First-principles data

bare C54-TiSi₂(001) slab, HfCl4 adsorbed on a full inhibitor layer of ethanol (bound by EtOH → C2H5O* + H*; 5.1 per nm²), 1.57 nm² cell
functional: r2SCAN+rVV10
remark: not checked against measurements; the slab has a lower form
molecular adsorption energy (negative if bound): -0.35 eV

the sublimation 1/8 Li8(OtBu)8(s) → LiC4H9O(g), molecular crystal, space group I-4, 1 formula unit per primitive cell
functional: rev-vdW-DF2
remark: this method missed its lab check on differences between like compounds; probably too high, as the crystal has no thermal expansion or disorder; the crystal's structure is less sure, from a coarse mesh
subl. entropy (298 K, 1 bar): 192 J/(mol K)

gas-phase dissociative electron attachment e⁻ + HfCp2Br → HfCpBr + Cp⁻
functional: ωB97M-V//ωB97X-D3(BJ)
remark: not checked against measurements; a ground state's spin is unsure; spin-contaminated
thermochemical threshold at 0 K: 2.78 eV

CuAu-I Ga₀.₅Al₀.₅As, Mg interstitial, an ordered alloy, with the pure elements as reservoirs
functional: r2SCAN with HSE06 band edges
remark: a lower state may be missing; not checked against measurements
defect formation energy at mid-gap: 1.28 eV
ground-state defect charge for E_F − E_V = E_g/2: 2 e

pristine Ir(111), intact adsorbed TiCl4, coverage 0.98 per nm²
functional: r2SCAN on r2SCAN+rVV10 geometries
work function after adsorption: 5.67 eV

pristine Cu(111), Cl atom (bonded to B) of intact adsorbed BCl2, coverage 1.14 per nm²
functional: RPBE ΔSCF on r2SCAN+rVV10 geometries
remark: its lab check passed, but had no case like this
chlorine 2p3/2 electron binding energy below the Fermi level after calibration against a single experimental peak: 199.09 eV

SiCl₂SiCl₃(ads) → SiCl₃(ads) + SiCl₂(ads) on Mo₃Si(110) with Si termination
functional: harmonic transition-state theory on RPBE//rev-vdW-DF2
log10 k_fwd (s⁻¹) at 200 °C: 7.5
log10 k_fwd (s⁻¹) at 300 °C: 8.4
log10 k_fwd (s⁻¹) at 400 °C: 9.1
log10 of the reverse rate coefficient in s⁻¹ per surface site at 300 °C, for unit coverages of the reacting species: 2.7

bixbyite indium oxide (#206), Zn atom occupying an In lattice site paired with the H interstitial, charge +1, spin 1/2, on the In site with 6 O at a mean 2.19 Å, about C1 symmetry, nucleus: O with 3 In at 2.16 to 2.27 Å, with the most spin
functional: DD-PBE0 on HSE06 geometries
isotropic ¹⁷O hyperfine constant A_iso: -45.2 MHz
axial component of the ¹⁷O hyperfine tensor, (A∥ − A_iso)/2: -120 MHz
¹⁷O quadrupole coupling constant: -12.8 MHz
net spin within the atom's Voronoi cell: 0.805 electrons